## diffusive transport of boron along the Σ5[001](210) symmetric tilt GB in molybdenum (bcc)
PBEsol results
remark: the same calculation in r2SCAN missed its lab check; may depend on the cell's width
ΔE(B_i) relative to the most stable B state there: 0.06 eV